Computed values

GaOCl [No. 58] / rev-vdW-DF2 / ρ: 3.57 g/cm³ / E_hull (compound itself excluded from the hull): 55 meV atom⁻¹
LiHfIrAu [No. 216] / DFT-r2SCAN / ρ: 14.72 g/cm³ / E_coh: 5.21 eV atom⁻¹ / electronic DOS g(E_F): 0.46 per eV per atom
Cs2FeF5 [No. 123] / r2SCAN+U / ρ: 3.95 g/cm³
K3OsN3 [No. 12] / r2SCAN+rVV10 / ρ: 4.41 g/cm³ / E_hull (compound itself excluded from the hull): 123 meV atom⁻¹ / E_coh: 3.86 eV atom⁻¹
LiCaMg [No. 63] / DFT-r2SCAN / ρ: 1.41 g/cm³ / E_hull (compound itself excluded from the hull): -3 meV atom⁻¹ / E_coh: 1.87 eV atom⁻¹ / electronic DOS g(E_F): 0.60 per eV per atom
La2MgFeO6 [No. 14] / DFT-PBE / ρ: 6.37 g/cm³ / E_hull (compound itself excluded from the hull): -40 meV atom⁻¹ / E_coh: 6.03 eV atom⁻¹ / electronic DOS g(E_F): 0.30 per eV per atom
Ba2CdTe2Cl2 [No. 115] / r2SCAN+rVV10 / ρ: 5.16 g/cm³ / E_hull (compound itself excluded from the hull): 47 meV atom⁻¹ / E_coh: 3.92 eV atom⁻¹
Y3Au7In2 [No. 164] / DFT-r2SCAN / ρ: 12.55 g/cm³ / E_coh: 4.18 eV atom⁻¹ / electronic DOS g(E_F): 0.42 per eV per atom
K2(BF4)F [No. 113] / DFT-r2SCAN / ρ: 2.15 g/cm³ / E_hull (compound itself excluded from the hull): 212 meV atom⁻¹ / E_coh: 4.50 eV atom⁻¹
Zr3Rh [No. 121] / DFT-r2SCAN / ρ: 7.57 g/cm³ / E_hull (compound itself excluded from the hull): 2 meV atom⁻¹ / E_coh: 6.07 eV atom⁻¹ / electronic DOS g(E_F): 1.14 per eV per atom [observed: Zr3Rh (amorphous): density = 7.53 g/cm³ (melt-spun metallic glass, nominal composition)]
TiMn6Ir6 [No. 65] / DFT-r2SCAN / ρ: 13.85 g/cm³ / E_hull (compound itself excluded from the hull): 63 meV atom⁻¹ / E_coh: 5.63 eV atom⁻¹ / electronic DOS g(E_F): 0.45 per eV per atom
Na2NiScO4 [No. 2] / r2SCAN+U / ρ: 4.12 g/cm³ / E_hull (compound itself excluded from the hull): 41 meV atom⁻¹
CuBS2 [No. 14] / DFT-PBE / ρ: 3.83 g/cm³ / E_hull (compound itself excluded from the hull): 126 meV atom⁻¹ / E_coh: 4.20 eV atom⁻¹
3R-AgNiO2 [R-3m] / r2SCAN+U / ρ: 7.18 g/cm³ / E_hull (compound itself excluded from the hull): -28 meV atom⁻¹ / electronic DOS g(E_F): 0.34 per eV per atom
NaCaSbO4 [P21] / DFT-r2SCAN / ρ: 4.54 g/cm³ / E_hull (compound itself excluded from the hull): 60 meV atom⁻¹ / E_coh: 4.63 eV atom⁻¹
Fe2OCl4 [No. 36] / r2SCAN+U+rVV10 / ρ: 3.04 g/cm³ / E_hull (compound itself excluded from the hull): 149 meV atom⁻¹
PtHgGa [No. 129] / DFT-r2SCAN / ρ: 13.03 g/cm³ / E_coh: 3.36 eV atom⁻¹ / electronic DOS g(E_F): 0.357 per eV per atom
Na4Al2Si4O13 [No. 121] / DFT-r2SCAN / ρ: 2.38 g/cm³ / E_hull (compound itself excluded from the hull): 96 meV atom⁻¹ / E_coh: 5.70 eV atom⁻¹
Ba2AuBi6 [Fm-3m] / r2SCAN+rVV10 / ρ: 9.52 g/cm³ / E_hull (compound itself excluded from the hull): 107 meV atom⁻¹ / E_coh: 3.09 eV atom⁻¹ / electronic DOS g(E_F): 0.44 per eV per atom
VPd3 [Pm-3m] / DFT-PBE / ρ: 10.35 g/cm³ / E_hull (compound itself excluded from the hull): 19 meV atom⁻¹ / E_coh: 4.37 eV atom⁻¹ / electronic DOS g(E_F): 1.30 per eV per atom
TlSb4F13 [No. 82] / r2SCAN+rVV10 / ρ: 5.44 g/cm³ / E_hull (compound itself excluded from the hull): -11 meV atom⁻¹ / E_coh: 3.87 eV atom⁻¹
AgNbF7 [No. 1] / DFT-r2SCAN / ρ: 4.49 g/cm³ / E_coh: 4.35 eV atom⁻¹
Rb2CrI4 [P21/c] / r2SCAN+rVV10 / ρ: 4.14 g/cm³ / E_hull (compound itself excluded from the hull): 30 meV atom⁻¹ / E_coh: 2.80 eV atom⁻¹
PtSn2S6 [No. 162] / r2SCAN+rVV10 / ρ: 5.21 g/cm³ / E_coh: 4.03 eV atom⁻¹